Relaxed structures from a DFT study of the reaction O-W(NtBu)2(NMe2)* + H2O2 → O-W(NtBu)2(OOH)* + HNMe2 (co-reactant's ligand exchange; following O-H* + W(NtBu)2(NMe2)2 → O-W(NtBu)2(NMe2)* + HNMe2; the grafted W is bonded to one O of the surface) on α-cristobalite SiO2(101) with 4.9 single silanols per nm²

They can include metastable forms, forms that only their symmetry keeps from distorting, and reference structures, such as a clean host or a free molecule. Many lattices were held, and may come from another functional. Learned potentials proposed many of the starting structures, and made any amorphous part.

A slab (10 C, 39 H, 3 N, 64 O, 32 Si and 1 W atoms), relaxed in r2SCAN+rVV10 with the first 40 atoms held:
149
Lattice="12.8567 0 0 -2.0524 12.6918 0 0 0 27.5" pbc="T T F"
H 7.08 2.814 6
H 3.353 5.987 6
H -0.375 9.16 6
H 8.755 12.333 6
H 1.73 0.184 6.474
H 10.859 3.357 6.474
H 7.132 6.53 6.474
H 3.405 9.703 6.474
O 5.86 1.102 7.332
O 2.133 4.275 7.332
O 11.262 7.448 7.332
O 7.535 10.621 7.332
Si 6.589 2.542 7.355
Si 2.862 5.715 7.355
Si -0.866 8.888 7.355
Si 8.264 12.061 7.355
Si 2.254 0.294 7.843
O 9.266 0.518 7.774
Si 11.383 3.467 7.843
O 5.539 3.691 7.774
Si 7.656 6.64 7.843
O 1.812 6.864 7.774
Si 3.929 9.813 7.843
O 10.942 10.037 7.774
O 0 2.816 7.898
O 9.129 5.989 7.898
O 5.402 9.162 7.898
O 1.675 12.335 7.898
Si 5.232 0.017 8.345
O 2.383 1.84 8.29
Si 1.505 3.19 8.345
O 11.512 5.013 8.29
Si 10.634 6.363 8.345
O 7.785 8.186 8.29
Si 6.907 9.536 8.345
O 4.058 11.358 8.29
O 7.806 2.577 8.414
O 4.078 5.75 8.414
O 0.351 8.923 8.414
O 9.48 12.096 8.414
Si 10.775 11.238 8.848
Si 9.109 1.72 8.854
O 10.409 2.678 8.866
Si 5.377 4.891 8.856
O 6.681 5.847 8.867
Si 1.651 8.065 8.853
O 2.955 9.019 8.867
O -0.774 12.188 8.869
O 5.248 0.66 9.831
O 1.526 3.839 9.817
O 10.674 7.001 9.825
O 6.93 10.165 9.83
O 10.518 10.659 10.334
O 8.948 1.151 10.358
O 5.184 4.316 10.355
O 1.453 7.489 10.351
O 0.124 2.12 11.228
O 9.212 5.315 11.209
O 1.77 11.643 11.178
Si 4.604 0.372 11.286
Si 0.876 3.557 11.259
Si 9.999 6.73 11.258
O 5.5 8.482 11.253
Si 6.278 9.905 11.279
O -0.167 4.741 11.611
O 8.974 7.928 11.599
O 5.259 11.105 11.629
O 3.583 1.56 11.69
Si 11.054 10.826 11.85
Si 9.424 1.358 11.895
Si 5.666 4.506 11.891
Si 1.93 7.681 11.887
O -0.333 10.173 11.965
O 7.146 3.902 12.12
O 3.403 7.069 12.12
O 10.898 0.753 12.161
O 9.535 2.924 12.284
O 5.779 6.069 12.287
O 2.041 9.242 12.292
Si 1.187 10.615 12.29
O -1.656 12.38 12.266
O 5.768 0.35 12.407
Si 12.458 1.091 12.377
O 2.049 3.599 12.364
Si 8.687 4.293 12.361
O 11.148 6.735 12.398
Si 4.947 7.449 12.38
O 7.45 9.918 12.395
Si -0.383 5.875 12.748
O 8.363 0.581 12.829
Si 3.345 2.727 12.796
O 4.637 3.706 12.849
O 0.883 6.878 12.829
Si 8.761 9.045 12.753
O 10.041 10.037 12.84
Si 5.071 12.236 12.779
O 1.309 11.369 13.7
O -0.126 1.775 13.835
O 8.897 5.017 13.814
O 5.111 8.132 13.85
H 0.808 1.797 14.11
O 2.908 2.141 14.238
H 9.799 4.968 14.164
O -0.714 5.166 14.18
H 8.679 7.378 14.237
H 6.017 8.25 14.17
O 8.45 8.315 14.176
H -0.349 4.284 14.322
H 4.483 10.749 14.344
O 4.981 11.569 14.253
H 3.455 1.528 14.799
H 2.798 7.906 15.096
H 6.578 1.294 15.166
H 5.452 2.665 15.251
W 1.312 11.571 15.599
H 10.573 10.711 15.685
C 6.044 1.963 15.843
H 1.191 7.677 15.817
H -0.848 9.687 15.817
N 4.171 0.413 16.033
C 2.258 7.772 16.035
H -0.058 0.42 16.199
N -0.52 11.738 16.202
H 4.561 9.24 16.303
N 2.029 10.151 16.332
C -1.361 10.547 16.255
H 6.782 2.537 16.411
H 2.601 6.841 16.497
H 1.515 1.087 16.696
C 0.865 0.214 16.755
C 5.159 1.155 16.799
H 4.515 12.215 16.95
C 2.518 8.957 16.972
H 3.753 2.775 17.139
C 4.02 9.09 17.24
H -1.63 10.302 17.292
C 6.021 0.195 17.617
C 4.39 2.105 17.724
H 4.4 8.178 17.71
H 0.597 0.041 17.807
H 4.221 9.935 17.901
H 0.688 8.679 18.104
H 6.742 0.752 18.221
H 5.088 2.713 18.306
C 1.761 8.771 18.29
H 3.343 12.284 18.281
H 3.759 1.538 18.414
H 2.105 7.867 18.801
H 1.926 9.628 18.948

A slab (8 C, 34 H, 2 N, 66 O, 32 Si and 1 W atoms), relaxed in r2SCAN+rVV10 with the first 40 atoms held:
143
Lattice="12.8567 0 0 -2.0524 12.6918 0 0 0 27.5" pbc="T T F"
H 7.08 2.814 6
H 3.353 5.987 6
H -0.375 9.16 6
H 8.755 12.333 6
H 1.73 0.184 6.474
H 10.859 3.357 6.474
H 7.132 6.53 6.474
H 3.405 9.703 6.474
O 5.86 1.102 7.332
O 2.133 4.275 7.332
O 11.262 7.448 7.332
O 7.535 10.621 7.332
Si 6.589 2.542 7.355
Si 2.862 5.715 7.355
Si -0.866 8.888 7.355
Si 8.264 12.061 7.355
Si 2.254 0.295 7.843
O 9.267 0.518 7.773
Si 11.383 3.467 7.843
O 5.539 3.691 7.773
Si 7.656 6.64 7.843
O 1.812 6.864 7.773
Si 3.929 9.813 7.843
O 10.941 10.037 7.773
O 0 2.816 7.898
O 9.129 5.989 7.898
O 5.402 9.162 7.898
O 1.675 12.335 7.898
Si 5.232 0.017 8.345
O 2.383 1.84 8.29
Si 1.505 3.19 8.345
O 11.512 5.013 8.29
Si 10.634 6.363 8.345
O 7.785 8.186 8.29
Si 6.907 9.536 8.345
O 4.058 11.358 8.29
O 7.806 2.577 8.414
O 4.078 5.75 8.414
O 0.351 8.923 8.414
O 9.481 12.096 8.414
Si 9.102 1.719 8.848
Si 5.382 4.894 8.85
O 10.41 2.67 8.867
O 6.683 5.851 8.864
Si 1.651 8.065 8.854
O 2.954 9.02 8.866
Si 10.775 11.237 8.851
O -0.774 12.19 8.868
O 5.224 0.641 9.843
O 1.536 3.8 9.838
O 10.678 7.003 9.824
O 6.963 10.179 9.818
O 8.862 1.145 10.335
O 10.539 10.66 10.341
O 5.215 4.326 10.352
O 1.464 7.486 10.354
O 9.298 5.267 11.222
O 5.501 8.484 11.188
Si 6.288 9.9 11.248
Si 4.62 0.386 11.323
O 0.125 2.125 11.301
Si 0.906 3.544 11.298
Si 10.029 6.712 11.266
O 1.756 11.673 11.285
O -0.127 4.744 11.629
O 8.971 7.879 11.614
O 5.257 11.091 11.576
O 3.633 1.595 11.749
Si 9.407 1.298 11.85
Si 5.726 4.544 11.874
Si 1.956 7.68 11.886
Si 11.055 10.806 11.867
O 10.879 0.648 11.956
O -0.327 10.169 12.001
O 7.194 3.917 12.108
O 3.436 7.073 12.106
O 9.554 2.851 12.28
O 5.845 6.109 12.259
Si 4.979 7.468 12.342
O 2.061 9.239 12.291
O -1.677 12.357 12.314
O 5.808 0.355 12.419
Si 12.392 1.046 12.355
O 2.071 3.59 12.415
Si 8.748 4.248 12.366
O 11.192 6.753 12.392
O 7.443 9.894 12.38
Si 1.189 10.6 12.36
Si 8.749 9.016 12.749
O 8.394 0.508 12.827
Si 3.412 2.785 12.835
O 4.682 3.789 12.838
Si -0.35 5.883 12.758
O 0.926 6.873 12.843
O 10.034 9.997 12.832
Si 5.081 12.184 12.762
O 12.495 1.734 13.829
O 8.97 4.948 13.825
O 5.169 8.194 13.796
O 1.293 11.247 13.825
H 6.075 8.196 14.141
H 9.879 4.919 14.16
O -0.703 5.181 14.188
O 8.392 8.301 14.17
H 4.84 10.465 14.155
O 4.94 11.426 14.189
O 3.162 2.258 14.343
H 8.71 7.398 14.294
H -0.301 4.321 14.359
H -0.13 1.134 14.55
H 3.831 1.652 14.783
H 5.982 2.571 14.948
H 7.114 1.203 14.999
H 2.663 8.191 15.24
O 1.551 0.33 15.348
H 1.945 1.231 15.43
C 6.546 1.906 15.608
W 1.425 11.774 15.649
N 4.573 0.482 15.828
H 1.059 7.999 15.978
H 7.26 2.515 16.17
C 2.131 8.042 16.184
H 4.495 9.446 16.483
C 5.622 1.164 16.578
H 2.445 7.082 16.606
N 2.009 10.413 16.561
O -0.181 12.322 16.611
H 4.837 12.115 16.751
H 4.353 2.901 16.911
C 2.452 9.18 17.161
C 6.423 0.163 17.404
C 3.961 9.24 17.413
C 4.923 2.174 17.497
H 4.307 8.28 17.805
H 7.205 0.682 17.966
H 5.663 2.717 18.092
H 4.207 10.021 18.135
H 3.718 12.338 18.112
H 4.237 1.66 18.176
H 0.62 8.954 18.3
C 1.697 8.991 18.478
H 2.005 8.055 18.953
H 1.908 9.816 19.162

A slab (8 C, 34 H, 2 N, 66 O, 32 Si and 1 W atoms), relaxed in r2SCAN+rVV10 with the first 40 atoms held:
143
Lattice="12.8567 0 0 -2.0524 12.6918 0 0 0 27.5" pbc="T T F"
H 7.08 2.814 6
H 3.353 5.987 6
H -0.375 9.16 6
H 8.755 12.333 6
H 1.73 0.184 6.474
H 10.859 3.357 6.474
H 7.132 6.53 6.474
H 3.405 9.703 6.474
O 5.86 1.102 7.332
O 2.133 4.275 7.332
O 11.262 7.448 7.332
O 7.535 10.621 7.332
Si 6.589 2.542 7.355
Si 2.862 5.715 7.355
Si -0.866 8.888 7.355
Si 8.264 12.061 7.355
Si 2.254 0.295 7.843
O 9.267 0.518 7.773
Si 11.383 3.467 7.843
O 5.539 3.691 7.773
Si 7.656 6.64 7.843
O 1.812 6.864 7.773
Si 3.929 9.813 7.843
O 10.941 10.037 7.773
O 0 2.816 7.898
O 9.129 5.989 7.898
O 5.402 9.162 7.898
O 1.675 12.335 7.898
Si 5.232 0.017 8.345
O 2.383 1.84 8.29
Si 1.505 3.19 8.345
O 11.512 5.013 8.29
Si 10.634 6.363 8.345
O 7.785 8.186 8.29
Si 6.907 9.536 8.345
O 4.058 11.358 8.29
O 7.806 2.577 8.414
O 4.078 5.75 8.414
O 0.351 8.923 8.414
O 9.481 12.096 8.414
Si 1.652 8.066 8.849
Si 10.776 11.235 8.845
Si 9.112 1.719 8.857
O 10.409 2.681 8.864
Si 5.378 4.891 8.855
O 6.68 5.847 8.865
O 2.954 9.022 8.866
O -0.778 12.193 8.868
O 5.233 0.678 9.823
O 1.493 3.847 9.814
O 10.67 7.014 9.82
O 6.913 10.173 9.827
O 1.463 7.48 10.342
O 10.546 10.613 10.316
O 8.989 1.145 10.365
O 5.188 4.307 10.352
O 9.206 5.353 11.218
O 1.739 11.712 11.217
Si 4.589 0.432 11.284
Si 0.873 3.644 11.28
Si 9.982 6.773 11.253
O 5.487 8.544 11.31
Si 6.272 9.96 11.292
O 0.122 2.209 11.35
O -0.158 4.837 11.627
O 8.957 7.972 11.58
O 5.272 11.181 11.626
O 3.576 1.636 11.674
Si 11.076 10.807 11.83
Si 9.452 1.38 11.905
Si 5.688 4.529 11.88
Si 1.962 7.714 11.865
O -0.306 10.176 11.996
O 7.161 3.912 12.109
O 3.417 7.07 12.112
O 10.921 0.778 12.229
O 5.808 6.098 12.234
O 2.099 9.284 12.217
O -1.638 12.383 12.157
O 9.563 2.953 12.253
O 2.079 3.72 12.345
Si 1.214 10.633 12.308
O 5.764 0.428 12.393
Si 12.491 1.081 12.403
Si 8.7 4.312 12.358
O 11.13 6.797 12.396
Si 4.957 7.462 12.4
O 7.461 9.987 12.389
Si 8.754 9.086 12.744
O 8.377 0.624 12.839
Si 3.348 2.807 12.778
Si -0.381 5.983 12.755
O 0.894 6.97 12.831
O 10.052 10.053 12.827
Si 5.061 12.309 12.777
O 4.659 3.752 12.861
O 1.394 11.31 13.749
O 8.903 5.01 13.822
O 0.026 1.556 13.932
O 5.091 8.057 13.903
H 0.922 1.945 14.026
O 2.844 2.226 14.202
H 9.792 4.938 14.196
O -0.712 5.328 14.211
H 5.98 8.276 14.214
O 8.413 8.354 14.156
H 8.704 7.44 14.262
O 4.926 11.66 14.256
H 4.083 11.243 14.467
H -0.025 4.829 14.659
H 0.606 0.119 14.848
H 3.346 1.588 14.796
H 2.552 8.231 15.031
O -1.084 11.902 15.027
H 6.402 1.385 15.155
H 5.294 2.768 15.298
W 1.028 11.673 15.597
H 0.954 7.917 15.745
N 3.98 0.485 15.946
C 5.868 2.026 15.859
C 2.022 8.008 15.96
H 2.39 7.049 16.339
H 4.305 9.506 16.329
H 6.606 2.56 16.465
N 1.753 10.344 16.45
O -0.724 11.896 16.464
C 4.961 1.188 16.767
H 4.319 12.241 16.893
C 2.274 9.113 16.993
H 3.56 2.804 17.144
C 3.776 9.25 17.251
C 5.802 0.196 17.564
H 4.174 8.299 17.615
C 4.178 2.105 17.714
H 3.977 10.019 17.998
H 0.456 8.727 18.112
H 6.507 0.735 18.204
H 3.111 12.264 18.195
H 4.868 2.68 18.338
C 1.529 8.816 18.297
H 3.526 1.515 18.363
H 1.891 7.879 18.728
H 1.691 9.619 19.021

A slab (8 C, 34 H, 2 N, 66 O, 32 Si and 1 W atoms), relaxed in r2SCAN+rVV10 with the first 40 atoms held:
143
Lattice="12.8567 0 0 -2.0524 12.6918 0 0 0 27.5" pbc="T T F"
H 7.08 2.814 6
H 3.353 5.987 6
H -0.375 9.16 6
H 8.755 12.333 6
H 1.73 0.184 6.474
H 10.859 3.357 6.474
H 7.132 6.53 6.474
H 3.405 9.703 6.474
O 5.86 1.102 7.332
O 2.133 4.275 7.332
O 11.262 7.448 7.332
O 7.535 10.621 7.332
Si 6.589 2.542 7.355
Si 2.862 5.715 7.355
Si -0.866 8.888 7.355
Si 8.264 12.061 7.355
Si 2.254 0.295 7.843
O 9.267 0.518 7.773
Si 11.383 3.467 7.843
O 5.539 3.691 7.773
Si 7.656 6.64 7.843
O 1.812 6.864 7.773
Si 3.929 9.813 7.843
O 10.941 10.037 7.773
O 0 2.816 7.898
O 9.129 5.989 7.898
O 5.402 9.162 7.898
O 1.675 12.335 7.898
Si 5.232 0.017 8.345
O 2.383 1.84 8.29
Si 1.505 3.19 8.345
O 11.512 5.013 8.29
Si 10.634 6.363 8.345
O 7.785 8.186 8.29
Si 6.907 9.536 8.345
O 4.058 11.358 8.29
O 7.806 2.577 8.414
O 4.078 5.75 8.414
O 0.351 8.923 8.414
O 9.481 12.096 8.414
Si 10.773 11.234 8.842
Si 9.111 1.719 8.857
O 10.409 2.68 8.865
Si 5.379 4.892 8.857
O 6.682 5.846 8.866
Si 1.652 8.069 8.853
O 2.956 9.021 8.865
O -0.779 12.19 8.87
O 5.243 0.663 9.83
O 1.493 3.828 9.824
O 10.669 7.007 9.823
O 6.945 10.179 9.82
O 10.509 10.599 10.301
O 8.974 1.142 10.362
O 5.189 4.332 10.364
O 1.467 7.519 10.362
O 9.238 5.313 11.222
O 5.517 8.497 11.239
O 1.743 11.683 11.203
Si 4.601 0.398 11.292
Si 0.877 3.611 11.293
Si 9.994 6.745 11.258
Si 6.286 9.925 11.264
O 0.116 2.18 11.359
O -0.148 4.808 11.646
O 8.95 7.928 11.595
O 5.256 11.12 11.59
O 3.598 1.608 11.685
Si 11.058 10.776 11.807
Si 9.432 1.346 11.907
Si 5.685 4.532 11.896
Si 1.953 7.741 11.893
O -0.324 10.141 11.93
O 7.162 3.924 12.116
O 3.42 7.117 12.129
O 10.905 0.742 12.208
O -1.651 12.347 12.152
O 9.542 2.914 12.284
O 5.79 6.095 12.295
O 2.067 9.3 12.307
Si 1.167 10.647 12.313
O 5.771 0.367 12.407
Si 12.475 1.043 12.398
O 2.079 3.669 12.363
Si 8.708 4.291 12.37
O 11.144 6.782 12.396
Si 4.968 7.481 12.383
O 7.453 9.951 12.383
Si 8.748 9.055 12.745
O 8.358 0.572 12.827
Si 3.362 2.773 12.792
Si -0.371 5.963 12.765
O 0.904 6.949 12.839
O 10.047 10.02 12.82
Si 5.063 12.227 12.764
O 4.662 3.737 12.864
O 1.215 11.409 13.718
O 8.918 4.999 13.827
O 5.149 8.19 13.842
O -0.02 1.48 13.941
H 0.873 1.848 14.086
O 2.897 2.189 14.225
H 9.809 4.928 14.198
O -0.714 5.319 14.222
H 6.056 8.231 14.181
O 8.392 8.337 14.162
H 4.725 10.559 14.203
O 4.945 11.499 14.206
H 8.72 7.439 14.296
H -0.036 4.811 14.675
H 3.462 1.597 14.809
H -1.587 12.595 14.798
H 5.651 2.539 15.072
H 2.391 8.245 15.114
H 6.721 1.122 15.155
O -1.228 11.816 15.292
W 1.008 11.802 15.584
C 6.171 1.854 15.747
H 0.733 7.956 15.68
N 4.182 0.456 15.915
C 1.777 8.033 15.994
H 6.894 2.436 16.327
H 2.093 7.072 16.41
N 1.474 10.367 16.445
H 4.022 9.538 16.542
O -0.604 12.491 16.459
C 5.194 1.15 16.693
H 3.921 2.899 16.917
C 1.948 9.143 17.039
H 4.395 12.104 16.962
C 3.424 9.273 17.418
C 5.946 0.162 17.578
C 4.462 2.19 17.55
H 3.789 8.319 17.809
H 0.044 8.767 18.009
H 6.698 0.685 18.176
H 3.743 1.7 18.212
H 5.18 2.746 18.16
H 3.566 10.039 18.181
C 1.1 8.851 18.279
H 3.2 12.348 18.255
H 1.419 7.912 18.74
H 1.207 9.654 19.012

A slab (8 C, 34 H, 2 N, 66 O, 32 Si and 1 W atoms), relaxed in r2SCAN+rVV10 with the first 40 atoms held:
143
Lattice="12.8567 0 0 -2.0524 12.6918 0 0 0 27.5" pbc="T T F"
H 7.08 2.814 6
H 3.353 5.987 6
H -0.375 9.16 6
H 8.755 12.333 6
H 1.73 0.184 6.474
H 10.859 3.357 6.474
H 7.132 6.53 6.474
H 3.405 9.703 6.474
O 5.86 1.102 7.332
O 2.133 4.275 7.332
O 11.262 7.448 7.332
O 7.535 10.621 7.332
Si 6.589 2.542 7.355
Si 2.862 5.715 7.355
Si -0.866 8.888 7.355
Si 8.264 12.061 7.355
Si 2.254 0.294 7.843
O 9.266 0.518 7.774
Si 11.383 3.467 7.843
O 5.539 3.691 7.774
Si 7.656 6.64 7.843
O 1.812 6.864 7.774
Si 3.929 9.813 7.843
O 10.942 10.037 7.774
O 0 2.816 7.898
O 9.129 5.989 7.898
O 5.402 9.162 7.898
O 1.675 12.335 7.898
Si 5.232 0.017 8.345
O 2.383 1.84 8.29
Si 1.505 3.19 8.345
O 11.512 5.013 8.29
Si 10.634 6.363 8.345
O 7.785 8.186 8.29
Si 6.907 9.536 8.345
O 4.058 11.358 8.29
O 7.806 2.577 8.414
O 4.078 5.75 8.414
O 0.351 8.923 8.414
O 9.48 12.096 8.414
Si 9.102 1.719 8.848
Si 5.382 4.895 8.849
O 10.41 2.669 8.868
O 6.683 5.851 8.865
Si 1.651 8.065 8.854
O 2.954 9.02 8.867
Si 10.776 11.238 8.852
O -0.774 12.191 8.869
O 5.221 0.634 9.847
O 1.539 3.806 9.836
O 10.675 7.004 9.824
O 6.965 10.184 9.816
O 8.857 1.146 10.335
O 10.549 10.661 10.344
O 5.217 4.325 10.351
O 1.461 7.48 10.35
O 9.297 5.275 11.232
O 5.499 8.492 11.179
Si 6.287 9.906 11.244
Si 4.623 0.392 11.331
O 0.123 2.133 11.292
Si 0.903 3.552 11.293
Si 10.03 6.718 11.269
O 1.751 11.684 11.319
O -0.128 4.753 11.624
O 8.975 7.888 11.62
O 5.256 11.098 11.572
Si 9.408 1.301 11.847
O 3.641 1.609 11.751
O 10.88 0.649 11.944
Si 5.731 4.551 11.871
Si 1.96 7.677 11.88
Si 11.06 10.815 11.872
O -0.324 10.176 12.025
O 7.195 3.919 12.112
O 3.441 7.067 12.092
O 5.855 6.117 12.248
Si 12.39 1.054 12.346
O 9.557 2.854 12.275
Si 4.981 7.471 12.331
O 2.068 9.237 12.275
O -1.673 12.369 12.31
O 5.817 0.366 12.422
O 2.068 3.598 12.412
Si 8.75 4.249 12.37
O 11.195 6.762 12.393
O 7.439 9.9 12.378
Si 1.196 10.594 12.384
O 8.4 0.512 12.828
Si 3.414 2.802 12.829
O 4.68 3.808 12.838
Si -0.348 5.889 12.757
O 0.932 6.875 12.843
Si 8.748 9.028 12.75
O 10.03 10.013 12.833
Si 5.086 12.188 12.762
O 12.483 1.749 13.817
O 8.971 4.939 13.834
O 5.167 8.196 13.786
O 1.319 11.196 13.865
H 6.073 8.204 14.132
H 9.881 4.914 14.165
O -0.703 5.183 14.185
O 8.389 8.32 14.174
H 4.832 10.475 14.167
O 4.954 11.433 14.188
O 3.166 2.278 14.342
H 8.72 7.425 14.311
H -0.299 4.324 14.356
H -0.136 1.153 14.54
H 3.852 1.685 14.779
H 7.035 1.389 14.869
H 5.891 2.737 15.026
H 1.969 1.264 15.241
O 1.565 0.356 15.26
C 6.506 2.023 15.581
W 1.419 11.823 15.664
N 4.604 0.506 15.789
H 1.586 7.972 15.983
H 3.947 8.84 16.035
H 7.252 2.589 16.146
C 5.657 1.181 16.539
H 4.962 12.193 16.54
O -0.17 12.475 16.587
N 1.955 10.516 16.678
H 4.325 2.826 17.04
C 1.495 8.183 17.052
C 3.844 9.069 17.098
C 6.536 0.164 17.262
H 0.448 8.397 17.277
H 4.483 9.921 17.34
C 2.382 9.372 17.44
C 4.962 2.1 17.552
H 1.797 7.29 17.608
H 4.184 8.201 17.67
H 7.309 0.682 17.838
H 3.882 12.256 17.95
H 5.707 2.647 18.137
H 4.341 1.514 18.235
C 2.227 9.688 18.929
H 1.188 9.936 19.161
H 2.857 10.534 19.212
H 2.52 8.821 19.528

A slab (8 C, 34 H, 2 N, 66 O, 32 Si and 1 W atoms), relaxed in r2SCAN+rVV10 with the first 40 atoms held:
143
Lattice="12.8567 0 0 -2.0524 12.6918 0 0 0 27.5" pbc="T T F"
H 7.08 2.814 6
H 3.353 5.987 6
H -0.375 9.16 6
H 8.755 12.333 6
H 1.73 0.184 6.474
H 10.859 3.357 6.474
H 7.132 6.53 6.474
H 3.405 9.703 6.474
O 5.86 1.102 7.332
O 2.133 4.275 7.332
O 11.262 7.448 7.332
O 7.535 10.621 7.332
Si 6.589 2.542 7.355
Si 2.862 5.715 7.355
Si -0.866 8.888 7.355
Si 8.264 12.061 7.355
Si 2.254 0.295 7.843
O 9.267 0.518 7.773
Si 11.383 3.467 7.843
O 5.539 3.691 7.773
Si 7.656 6.64 7.843
O 1.812 6.864 7.773
Si 3.929 9.813 7.843
O 10.941 10.037 7.773
O 0 2.816 7.898
O 9.129 5.989 7.898
O 5.402 9.162 7.898
O 1.675 12.335 7.898
Si 5.232 0.017 8.345
O 2.383 1.84 8.29
Si 1.505 3.19 8.345
O 11.512 5.013 8.29
Si 10.634 6.363 8.345
O 7.785 8.186 8.29
Si 6.907 9.536 8.345
O 4.058 11.358 8.29
O 7.806 2.577 8.414
O 4.078 5.75 8.414
O 0.351 8.923 8.414
O 9.481 12.096 8.414
Si 9.103 1.721 8.848
Si 5.379 4.892 8.849
O 10.411 2.671 8.867
O 6.681 5.849 8.866
Si 1.649 8.065 8.856
O 2.955 9.017 8.868
Si 10.777 11.24 8.852
O -0.771 12.188 8.869
O 5.263 0.642 9.831
O 1.564 3.808 9.833
O 10.685 7.005 9.822
O 6.913 10.155 9.84
O 8.88 1.155 10.341
O 5.196 4.297 10.338
O 1.434 7.503 10.358
O 10.538 10.699 10.358
O 0.142 2.078 11.207
O 9.238 5.293 11.186
O 1.81 11.61 11.22
Si 4.62 0.354 11.28
Si 0.909 3.506 11.271
Si 10.02 6.71 11.254
O 5.477 8.508 11.298
Si 6.279 9.916 11.306
O 3.575 1.541 11.624
O -0.142 4.687 11.603
O 8.993 7.902 11.608
O 5.295 11.131 11.688
Si 9.406 1.342 11.859
Si 5.691 4.511 11.864
Si 1.921 7.653 11.897
Si 11.053 10.844 11.885
O 10.877 0.696 12.007
O -0.329 10.21 12.013
O 7.167 3.899 12.1
O 3.398 7.036 12.081
O 5.796 6.074 12.241
Si 12.401 1.088 12.347
O 9.56 2.903 12.262
Si 8.712 4.275 12.339
Si 1.203 10.603 12.34
O 5.776 0.397 12.404
O 2.056 3.516 12.415
O 11.176 6.693 12.386
Si 4.931 7.434 12.388
O 2.006 9.203 12.354
O 7.465 9.889 12.41
O -1.685 12.386 12.372
Si -0.369 5.812 12.744
O 8.383 0.586 12.844
Si 3.408 2.685 12.753
O 4.65 3.718 12.814
O 0.9 6.81 12.834
Si 8.776 9.016 12.763
Si 5.06 12.273 12.82
O 10.046 10.021 12.85
O 1.357 11.385 13.744
O 12.516 1.876 13.772
O 8.925 5.001 13.791
O 5.038 8.025 13.893
H 9.831 4.964 14.132
O 3.259 1.884 14.161
H -0.488 4.113 14.176
O -0.705 5.058 14.153
H 8.638 7.32 14.204
H 5.899 8.335 14.196
O 8.511 8.279 14.19
O 4.893 11.622 14.286
H 0.299 1.53 14.418
H -1.033 8.621 14.445
H 4.054 11.703 14.768
H 3.242 2.348 15.002
H 0.314 7.856 15.313
C -0.717 8.205 15.405
H 11.505 7.346 15.639
W 1.055 11.656 15.603
O 1.112 0.489 15.657
H 10.269 10.203 15.658
H 4.348 9.543 16.007
N -0.007 10.384 16.134
H -1.521 12.678 16.254
O 2.358 0.56 16.45
N 2.629 11.545 16.406
C -0.827 9.261 16.508
C 10.586 9.771 16.61
H 5.323 11.797 16.695
H 2.917 8.917 16.836
H 9.905 8.949 16.846
C 3.822 9.517 16.963
H 10.504 10.523 17.403
C 3.462 10.931 17.427
C 4.728 11.774 17.61
H 4.463 9.029 17.704
H 0.66 8.326 17.782
C -0.371 8.682 17.847
H 6.517 0.108 17.882
H -1.009 7.838 18.122
H 5.338 11.35 18.412
H -0.434 9.435 18.636
H 1.762 10.31 18.618
C 2.679 10.888 18.741
H 2.412 11.9 19.057
H 3.282 10.426 19.528
